At the r2SCAN on r2SCAN+rVV10 geometries level, a surface Mo atom (bonded to 2 O and 10 Mo, and to C of the adsorbate; 1.1 Å below the adsorbate-free surface's top heavy atom) beside reacted GaMe3 (split into C2H6Ga (on O) and CH3 (on Mo)) on (110) surface of molybdenum with a 2×1 superstructure of oxygen in threefold hollows at half-monolayer coverage (areal coverage of 0.89 per square nanometer) (remark: other products may be lower) shows an initial-state Bader charge of Mo (no core hole) of 0.70 e and a final-state Bader charge of Mo, including the core-hole charge of 0.24 e.